Simulation summary

With derived from our DFT code (r2SCAN) and from the RPA on formation and cohesion (on r2SCAN's orbitals), we obtain for rock-salt ScN a RPA–DFT formation energy discrepancy of 0.08 eV atom⁻¹. With derived from our DFT code (r2SCAN) and from the RPA on formation and cohesion (on r2SCAN's orbitals), we obtain for TaVO3F4 (Cc, #9) a RPA–DFT formation energy discrepancy of 0.24 eV atom⁻¹. Calculations on TiMo2N4 (Pnnm) with derived from VASP (r2SCAN) and from the RPA on formation and cohesion (on r2SCAN's orbitals) yield a RPA–DFT formation energy discrepancy of 0.20 eV atom⁻¹. With derived from VASP (r2SCAN) and from the RPA on formation and cohesion (on r2SCAN's orbitals), we obtain for ScNiC2 (Amm2, #38) a RPA–DFT formation energy discrepancy of 0.05 eV atom⁻¹.